DFT results

| Crystal | Symmetry | Case | Functional | Density of states N(E) averaged over approximately EF ± 0.2 eV [states/eV per atom] |
|---|---|---|---|---|
| HfVMo2N2 | Amm2 | on the lattice of TiVMo2N2 | SCAN+rVV10 | 0.538 |